* atomic H overlayer on TiSi(210) with mixed Si/Ti termination, axes b < c < a, 10.3 H atoms/nm²: rev-vdW-DF2 (remark: this method missed its lab check on pure metals) average H binding energy per atom relative to gas-phase ½ H₂, negative when exothermic -0.13 eV